Simulation summary

When monoclinic AuNi2(100) surface (C2/m, No. 12) (film thickness 19.6 Å) is calculated with PBEsol (remark: doubtful: it includes the strain energy of another functional's geometry), the surface energy γ is 1.2 J m⁻².